Computed values

- NbAg (P4/mmm), +3% biaxial strain in the (001) plane: DFT-PBEsol strain perpendicular to the (001) plane -4.055 %
- NiAu (C2/m): DFT-PBEsol electronic density of states near the Fermi level (within about 0.2 eV) 1.197 states/eV per atom, spin polarisation near the Fermi level -57.33 %, largest on-site spin moment 0.340 Bohr magnetons
- In6N5P (P3m1), +1.6% biaxial strain in the (0001) plane, other dimensions held: PET-OMAD-S (machine-learned potential) strain energy 6.706 meV atom⁻¹, avg. in-plane stress (+ = tension) 3.829 GPa
- ReSeTe (R3m): DFT (LDA) V/N 21.3 Å^3/atom
- Cd2HgF6 (Immm): DFT-PBEsol heat of formation -2.23 eV atom⁻¹
- W2RuAl5 (P4/mmm): DFT-PBEsol V/N 14.8 Å^3/atom
- Co4GaGe3 (R3): DFT-PBEsol electronic density of states near the Fermi level (within about 0.2 eV) 0.721 states/eV per atom, spin polarisation near the Fermi level -51.56 %, largest on-site spin moment 0.267 Bohr magnetons
- h-boron nitride (P63/mmc), +1.5% biaxial strain in the (0001) plane: GFN1-xTB (tight binding) strain energy 13.36 meV atom⁻¹, avg. in-plane stress (+ = tension) 15.03 GPa